DFT results

Formula & Case & Functional & Remark & Result \\
\hline
amorphous Ga-Zn oxide (Ga:Zn = 1:1) & O atom (of those within 4 Å) whose 1s level changes most at an O vacancy (charge 0) & LAK with a full core hole on r²SCAN geometries & such values missed their lab check; a learned potential made the glass; some sites include a lasting rearrangement of the glass & variability (1 SD) of the shift in the intensity-weighted mean energy of the O K-edge absorption across 32 sites 0.20 eV; average shift in the center of gravity of the O K-edge absorption relative to the same atom without the defect (10 sites with 2 Ga and 1 Zn nearest neighbors) 0.03 eV; average shift in the center of gravity of the O K-edge absorption relative to the same atom without the defect (6 sites with 2 Ga and 2 Zn nearest neighbors) 0.08 eV; averaged shift in the mean absorption energy of the O K edge relative to the same atom without the defect, 4 sites bonded to 3 Ga 0.00 eV; average shift in the center of gravity of the O K-edge absorption relative to the same atom without the defect (6 sites with 1 Ga and 2 Zn nearest neighbors) 0.10 eV; average shift in the center of gravity of the O K-edge absorption relative to the same atom without the defect (5 sites with 1 Ga and 3 Zn nearest neighbors) -0.05 eV \\
amorphous In-Ga-Zn oxide (In:Ga:Zn = 2:1:2) & O atom (of those within 4 Å) whose 1s level changes most at an O vacancy (charge +2) & r²SCAN with half a core hole & such values missed their lab check; a learned potential made the glass; some sites include a lasting rearrangement of the glass & variability (1 SD) of the shift in the intensity-weighted mean energy of the O K-edge absorption across 31 sites 0.30 eV; average shift in the center of gravity of the O K-edge absorption relative to the same atom without the defect (3 sites with 2 In and 1 Ga nearest neighbors) -0.01 eV; mean change in the first moment of the O K-edge absorption spectrum of each atom on introducing the defect, over the 5 O atoms bonded to 2 In, 1 Ga and 1 Zn -0.31 eV; average shift in the center of gravity of the O K-edge absorption relative to the same atom without the defect (3 sites with 2 In and 2 Zn nearest neighbors) -0.24 eV; average shift in the center of gravity of the O K-edge absorption relative to the same atom without the defect (3 sites with 3 In and 1 Zn nearest neighbors) -0.20 eV; mean change in the first moment of the O K-edge absorption spectrum of each atom on introducing the defect, over the 4 O atoms bonded to 1 In, 1 Ga and 1 Zn 0.16 eV \\